{"compound": "Ba9Hg2Se9", "space_group": "I4/mmm, no. 139", "method": "r2SCAN+rVV10", "ρ_calc [g cm⁻³]": 5.58, "E_hull (compound itself excluded from the hull) [meV per atom]": 37, "E_coh per atom [eV per atom]": 4.41}
{"compound": "UN", "space_group": "R-3m, no. 166", "method": "r2SCAN+rVV10", "ρ_calc [g cm⁻³]": 14.31, "E_hull (compound itself excluded from the hull) [meV per atom]": -120, "E_coh per atom [eV per atom]": 6.95, "DOS(E_F) [per eV per atom]": 0.63, "observed": "UN (Fm-3m): cohesive energy = 1286 kJ/mol (heats of formation); UN (rock-salt (B1), Fm-3m): density = 14.32 g/cm³ (X-ray density)"}